Compound, Space group, Method, Calculated band-gap energy [eV]
Zn4MgSeTe4, Imm2, M06-SX, 2.38
TiHf2S3Se3, P3m1, r2SCAN0, 1.81
SrScZn2Ga2 intermetallic, P-3m1, TM, 0.00
KInTe2, I-4m2, evGW0@r2SCAN, 1.80